(OH + H)/Ge(100)-(2×1) with one pair on every dimer and all pairs oriented alike along the row, band of the symmetric N-C stretch of CH3 bonded to N (3 modes per cell) at the reacting site after the step O-H* + Hf(NMe2)4 → O-Hf(NMe2)3* + HNMe2, lateral cell size 1.3 nm² by DFT (PBEsol) (remark: another conformer than in r2SCAN+rVV10; the product may have lower forms) => harmonic wavenumber (intensity-weighted mean) 953 cm-1
Ni2Si in Pnma, Cu migration by the vacancy mechanism, on Ni's site, paired with a vacancy of Ni, axes b < a < c by r2SCAN meta-GGA (remark: not checked against measurements) => solute-vacancy binding energy (positive if they attract) 0.08 eV
bare Ir(111) surface, band of the antisymmetric C-H stretch of CH3 bonded to Ga (4 modes per cell) at the reacting site after the step GaMe3 → GaMe2* + Me*, lateral cell size 1.0 nm² by r2SCAN+rVV10 (remark: not checked against measurements; the product may have lower forms) => infrared intensity (per cell, field normal to the surface) 6.1 km/mol
m-HfO2, substitutional tantalum impurity at the hafnium site next to a substitutional tin impurity at the hafnium site (Ta_Hf–Sn_Hf), N↑ − N↓ equivalent to 0 μB at q = +1 and 1 μB at q = 0, higher-lying local minimum at q = 0 by HISS (remark: one charge is never the lowest (negative U); such values missed their lab check) => relaxation energy (charge +1, from the geometry of charge 0) 0.99 eV, Huang Rhys factor (charge +1, from the geometry of charge 0) 19, effective phonon energy (charge +1, along the +1/0 configuration coordinate) 45 meV, relaxation energy (charge 0, from the geometry of charge +1) 0.98 eV, Huang Rhys factor (charge 0, from the geometry of charge +1) 19, effective phonon energy (charge 0, along the +1/0 configuration coordinate) 44 meV
a-InGaZnO (In:Ga:Zn = 1:3:6), O atom (bonded to 1 In, 1 Ga and 2 Zn at 1.92 to 2.23 Å), defect-free, melt-quenched sample 5 by HSE06 on r2SCAN geometries (remark: such values missed their lab check; a learned potential made the glass) => quadrupole coupling C_Q of ¹⁷O 3.22 MHz
gas-phase dissociative electron attachment e⁻ + GeCl2(NMe2) → GeCl2⁻ + NMe2 by CCSD(T)//ωB97X-D3(BJ) (remark: not checked against measurements) => thermochemical threshold energy at 0 K -0.14 eV
a-InZnO (In:Zn = 1:3), O atom (bonded to 3 In and 1 Zn; 3.76 Å from the defect) at an O vacancy holding one H (charge -1; as H on metal; the missing O was bonded to 1 In and 3 Zn; nearest metals Zn at 1.3 Å, In at 2.0 Å, Zn at 2.1 Å, Zn at 2.3 Å and Zn at 3.1 Å) by r2SCAN meta-GGA (remark: such values missed their lab check; a learned potential made the glass; it may ionize in a larger cell; metals trap two of the electrons, and in HSE06 such forms are almost never as stable as charge +1) => quadrupole coupling C_Q of ¹⁷O 1.72 MHz, field-gradient asymmetry η 0.69
Ti-O bond-breaking reaction in wet etching of Ti silicate by aqueous HCl (cluster model TiF3-OSi(OH)3), 3 additional explicit water molecules, 1 M preassociated etchant, incoming ligand binds to the metal first by ωB97M-V/C-PCM//B3LYP-D4 (remark: this method missed its lab check; no saddle was found, so a constrained structure stands in for it; includes the metal's uptake of water; the metal may hold too few waters; forms with a further bridge, which can be much lower, were left out) => Gibbs energy of the third transition state relative to the separated reactants (Ti-O breaks, 25 °C) 4.1 kJ/mol
Ta4N5 in #87, interstitial nickel atom (Ni_i) by r2SCAN meta-GGA => Bader charge of Ni 0.43 e, magnetic moment of Ni 0 μB, relaxation volume 4.5 Å³, shortest Ni-N distance 1.88 Å
reaction ZrCpCl2* → ZrCl2* + (Cp)* on Al-terminated D023-ZrAl3(110) by harmonic transition-state theory on optB88-vdW//rev-vdW-DF2 (remark: the same calculation in rev-vdW-DF2 missed its lab check on barriers; only an estimate, as no saddle converged) => log10 of the forward rate constant in s⁻¹ (200 °C) -2.6, log10 of the forward rate constant in s⁻¹ (300 °C) 0.3, log10 of the forward rate constant in s⁻¹ (400 °C) 2.3, log10 of the backward rate constant in s⁻¹ (300 °C, per site at unit coverages) 5.7
surface reaction SiI2CH3_ads → CH3_ads + SiI2_ads on Mo5Si3(110), Si termination by harmonic transition-state theory on optB88-vdW//rev-vdW-DF2 (remark: the same calculation in rev-vdW-DF2 missed its lab check on barriers) => log10 of the forward rate constant in s⁻¹ (200 °C) -0.3, log10 of the forward rate constant in s⁻¹ (300 °C) 2.0, log10 of the forward rate constant in s⁻¹ (400 °C) 3.6, log10 of the backward rate constant in s⁻¹ (300 °C, per site at unit coverages) 0.1
monolayer of WSe2, one impact of a neutral 15 eV Ar atom, incident along the normal, on a line that passes 0.51 Å from Se at the top and 1.48 Å from W 1.7 Å below the top, slab at 0 K, depths below the host's highest atom, negative above it by r2SCAN molecular dynamics (remark: one trajectory, not a mean) => depth of the projectile (at 56.8 fs) -1.73 Å, depth of the projectile (at 71.9 fs) -2.19 Å, depth of the projectile (at 86.4 fs) -2.71 Å, depth of the projectile (at 100.4 fs) -3.25 Å, depth of the projectile (at 114.4 fs) -3.79 Å
silicon (111) surface terminated with one OH group per outermost atom, band of the torsion of OH bonded to Si (2 modes per cell) at the reacting site after the step O-H* + HfCl4 → O-HfCl3* + HCl, lateral cell size 1.2 nm² by rev-vdW-DF2 (remark: an idealized termination; the product may have lower forms) => harmonic wavenumber (intensity-weighted mean) 498 cm-1
WOF adsorbate on a tetragonal WSi2(112) slab with Si termination and a pre-existing O adlayer of 9.6 atoms nm⁻², simulation cell of 1.24 nm² in the surface plane by r2SCAN+rVV10//rev-vdW-DF2 (remark: the same calculation in rev-vdW-DF2 missed its lab check on clean surfaces; the surface itself rearranges; the layer rearranges into a higher form than its reference, and a lower one may exist; the layer has a lower arrangement that the search missed; the search may have missed a lower arrangement of the layer; may include a further rebuilding of the surface) => adsorption energy (negative if bound) -6.05 eV
a-InGaO (In:Ga = 1:5), Ga atom (with a share of the trapped electrons; neighbours O at 1.84, 1.90 and 1.91 Å; nearest metal Ga at 2.47 Å; 1.73 Å from the defect) at an O vacancy (charge 0; the missing O was bonded to 3 Ga; nearest metals Ga at 1.4 Å, Ga at 1.7 Å, Ga at 2.1 Å, Ga at 3.1 Å and Ga at 3.6 Å) by r2SCAN ΔSCF (remark: not checked against measurements; a learned potential made the glass) => core-level Ga 2p binding-energy shift (relative to its element's mean in the defect-free film) -0.45 eV
hydrogen loss from adsorbed CH3CH2I (CH3CH2I* → CH2CH2I* + H*) on the Rh(111) slab carrying 1.9 preadsorbed C5H4Me groups per nm², simulation cell of 1.57 nm² in the surface plane by harmonic transition-state theory on rev-vdW-DF2 (remark: this method missed its lab check on clean surfaces' barriers; any barrier to entering the layer is left out; only an estimate, as no saddle converged; may be too fast, as any rise to the separated fragments isn't counted; a reactant or product has no intact minimum; further bonds break past the saddle) => log10 of the reaction probability per collision from the gas (300 °C, if the layer doesn't block it) -1.0
hydroxylated α-Al2O3(0001), with 15.3 bridging OH per nm², band of the O-H stretch of weakly hydrogen-bonded OH bonded to two Al and Hf (2 modes per cell) at the reacting site before the step O-H* + (O)2HfCl2* → (O)3HfCl* + HCl (earlier: HfCl4 binds at O-H and loses Cl as HCl, then the grafted group loses Cl as HCl to another O-H), 1.4 nm² cell by r2SCAN+rVV10 (remark: such values missed their lab check in r2SCAN+rVV10) => harmonic wavenumber (intensity-weighted mean) 3676 cm-1, harmonic wavenumber with D in place of H 2676 cm-1
wurtzite AlN with Mg on 8.33% of the cation sites and Hf on 8.33% of the cation sites, (0001) film at +1% biaxial strain, one quasi-random Al40Mg4Hf4N48 cell, uniform polarization reversal through the layered hexagonal structure by HSE06 on r2SCAN+rVV10 geometries (remark: not checked against measurements) => switching barrier 255.4 meV per formula unit
neutral Ru atom interacting with a neutral Pb atom in vacuum, lowest state found, head-on (180° c.m. scattering), c.m. energies by scalar-relativistic CCSD(T) (remark: not checked against measurements; lacks spin-orbit coupling, which matters here; a point of its curve is missing) => distance of closest approach (at 10 eV) 1.753 Å
monoclinic (P21/c) Hf0.75Zr0.25O2 with uncompensated vacancies on 6.25% of the O sites, stress-free, one quasi-random Hf24Zr8O60 cell by HSE06 on r2SCAN+rVV10 geometries (remark: not checked against measurements) => energy relative to the polar Pca21 phase -50.4 meV per formula unit
MoC in #187, vacancy-mediated migration of cadmium, on the C sublattice, in a pair with one C vacancy by r2SCAN meta-GGA (remark: this method missed its lab check; an upper bound) => activation energy of diffusion at a fixed vacancy concentration 1.96 eV
O vacancy near the interface of amorphous Al2O3 on single-layer MoS2, 5.2 Å from interface 1 in a-Al2O3, coordinated by 3 Al by HSE06+D3(BJ) (remark: one site in one model; shallow levels aren't counted; a lower structure may be missing) => stable charge across the gap of monolayer MoS2 2 e
a-InZnO (In:Zn = 2:1), O atom (bonded to 3 In and 1 Zn; 3.68 Å from the defect) at interstitial H (charge -1; as a hydroxyl; nearest metals Zn at 2.5 Å, Zn at 2.6 Å, Zn at 2.6 Å, In at 2.7 Å and In at 2.8 Å) by r2SCAN meta-GGA (remark: such values missed their lab check; a learned potential made the glass; it may ionize in a larger cell; metals trap two of the electrons, and in HSE06 such forms are almost never as stable as charge +1) => quadrupole coupling C_Q of ¹⁷O -2.00 MHz, field-gradient asymmetry η 0.63
3C-SiC in #216, substitutional scandium impurity at the silicon site (Sc_Si), lowest-energy structure taken separately for each charge by HSE06 hybrid DFT (remark: the spin is unsure; a charge isn't stable at this strain; not checked against measurements) => change in formation energy at -2% biaxial strain in the (001) plane in the most favourable orientation (charge +1, Fermi level at the valence band top) 376 meV, change in formation energy at +2% biaxial strain in the (001) plane in the most favourable orientation (charge +1, Fermi level at the valence band top) -262 meV, change in formation energy at -1% strain under uniaxial stress along [110] in the most favourable orientation (charge +1, Fermi level at the valence band top) 152 meV
(10-14) MgCl2, ligand transfer Cl* + BBr3 → Br* + BClBr2, which hands Br to a top Mg atom (originally bonded to 5 Cl), lateral cell area of 1.56 nm² by ωB97M-V//r2SCAN+rVV10 (remark: not checked against measurements) => adsorption energy before reaction (negative if bound) -0.75 eV, reaction energy (from the separated reactants to the separated products) -0.14 eV, reaction energy (from the separated reactants to the adsorbed products, before desorption) -0.59 eV, desorption energy of the gaseous product 0.45 eV
rutile SnO2 in #136, substitutional niobium impurity at the tin site next to a substitutional gallium impurity at the tin site (Nb_Sn–Ga_Sn), charge +1, spin 1/2, about Cs symmetry, nucleus: O with 1 Ga at 2.17 Å and 2 Sn at 2.19 to 2.21 Å, with the most spin by r2SCAN on HSE06 geometries => quadrupole coupling eQVzz/h of ¹⁷O -9.41 MHz, net spin on the atom (in its Voronoi cell) 0.727 electrons
ordered In0.5Al0.5P in #115, interstitial magnesium atom (Mg_i) by r2SCAN meta-GGA => distance from the Mg atom to its nearest neighbour, P (charge +2) 2.43 Å
cubic ZnS, zinc vacancy defect next to a substitutional silver impurity at the zinc site (Vac_Zn–Ag_Zn), charge -1, atom: Ag with 4 S at 2.46 to 3.08 Å, part of the defect by PBEsol ΔSCF on r2SCAN geometries (remark: such values missed their lab check, which had only other elements) => core-level Ag 3d binding-energy shift (relative to Ag on Zn's site at charge -1) 0.41 eV
initially bare Nb(110), after adsorbing 4.3 H per nm², 0.92 nm² cell by r2SCAN+rVV10 => number of broken back bonds in the cell 0
BeO in P63mc, (0001) surface, wurtzite structure, 21.9 Å slab, with a stepped cut in a cell of 5.39 × 5.39 Å at 60°, on one of the slab's two faces, for the Be atom 2.05 Å below the outermost atom by r2SCAN meta-GGA (remark: may depend on the slab's thickness) => Bader charge 1.73 e, shortest Be-O distance 1.557 Å
GaN, substitutional zinc impurity at the gallium site next to a substitutional silicon impurity at the gallium site (Zn_Ga–Si_Ga), lowest-energy structure taken separately for each charge by HSE06 hybrid DFT (remark: not checked against measurements) => relaxation volume (charge 0) -3.9 Å³, slope of the formation energy with tensile biaxial strain in the (001) plane (charge 0) 69 meV/%, slope of the formation energy with tensile strain under uniaxial stress along [100] (charge 0, minimum over orientations) 16 meV/%, slope of the formation energy with tensile strain under uniaxial stress along [100] (charge 0, maximum over orientations) 27 meV/%
oxidation of the Si–C bond of the SiC or SiCO cluster model Si(OH)2F–CH2SiH3 by CH₃C(O)OOH (aq), 3 extra explicit H2O, [etchant] = 1 M, multistep oxidation pathway by ωB97M-V/SMD//B3LYP-D4 (remark: this method missed its lab check; in ωB97M-V/SMD it lies below a neighboring minimum, so is no barrier from that side) => Gibbs energy of the first transition state relative to the separated reactants (Si-O forms and H transfer, 25 °C) 59.8 kJ/mol